Calculated properties

| compound | space group | method | lowest optical phonon at Γ (negative if imaginary) by PBEsol [cm⁻¹] | highest phonon at Γ without the LO shift by PBEsol [cm⁻¹] | lowest phonon among the waves that double the cell (negative if imaginary) by PBEsol [cm⁻¹] | most imaginary phonon (negative, or 0 if there is none) by PBEsol [cm⁻¹] | top of the phonon spectrum by PBEsol [cm⁻¹] | mean phonon frequency by PBEsol [cm⁻¹] |
|---|---|---|---|---|---|---|---|---|
| Rb2NiF6 | Fm-3m, No. 225 | PBEsol, harmonic | 79 | 632 | 40 | 0 | 657 | 259 |